Formula & Symmetry & Case & Method & Remark & Result \\
\hline
hydroxylated monoclinic HfO2(001), with 7.6 bridging OH per nm², then modified (added HCl: 5.7 per nm²) & - & recoil ejection of Cl from the surface, kick along the outward normal to the Cl atom, which has no covalent bonds to the surface and is outermost, 1.06 nm² cell at 0 K, one trajectory after a recoil of 5.597 eV & r2SCAN molecular dynamics & - & kinetic energy of Cl along the surface normal at t = 10.3 fs 5.10 eV; kinetic energy of Cl along the surface normal at t = 19.3 fs 4.40 eV; kinetic energy of Cl along the surface normal at t = 29.8 fs 3.69 eV; kinetic energy of Cl along the surface normal at t = 41.8 fs 3.08 eV; kinetic energy of Cl along the surface normal at t = 55.3 fs 2.63 eV \\
Mo & Im-3m & Si_Mo-N_i pair, supercell with 108 lattice sites & r2SCAN meta-GGA & - & Si–N distance in the lowest-energy configuration found 1.76 angstrom \\
α-Al2O3 & R-3c & pair made of yttrium incorporated on the aluminum sublattice and chlorine incorporated on the oxygen sublattice, charge +2, spin 1/2, about C1 symmetry, nucleus: Al with 5 O at 1.78 to 2.02 Å, 2.37 Å from the atom with the most spin & PBEsol on HSE06 geometries & the isotropic part lacks core polarization & isotropic ²⁷Al HFCC -8.55 MHz; b(²⁷Al) = (A∥ − A_iso)/2 0.59 MHz \\
low-density a-InGaZnO4 model with ρ = 5.24 g·cm⁻³ & - & Zn atom (neighbours O at 1.94, 2.05 and 2.09 Å; H at 1.54 Å; nearest metal Ga at 2.70 Å; 1.54 Å from the defect) at an O vacancy with one H 2.5 Å away (charge -1; as H on metal; the missing O was bonded to 2 In and 2 Zn; the metals nearest to the vacant site are In at 1.7 Å, Zn at 1.8 Å, In at 2.1 Å, Zn at 2.3 Å and Ga at 3.4 Å) & HSE06 on r2SCAN geometries & such values missed their lab check; a learned potential made the glass; it may ionize in a larger cell; metals trap two of the electrons, and in HSE06 such forms are almost never as stable as charge +1; the sign means little, as η is near 1 & ⁶⁷Zn C_Q -42.2 MHz; EFG asymmetry parameter η 0.98 \\